{"compound": "contact between two silicon-terminated (111) faces of fluorite-phase CoSi2 with 11.4 nitrogen atoms per square nanometer in between", "system": "layers from bottom to top, close-packed rows in parallel, the two leads related by a twin", "method": "r2SCAN", "remark": "an idealized interface; a lower structure may exist", "net charge per unit area of the N from Bader analysis [e/nm²]": -26.8}
{"compound": "contact between Al-terminated and Al2-terminated (110) faces of theta-phase CuAl2 with 11.5 nitrogen atoms per square nanometer in between", "system": "stack order bottom → top, close-packed rows ∥", "method": "r2SCAN", "remark": "an idealized interface", "net charge per unit area of the N from Bader analysis [e/nm²]": -28.3}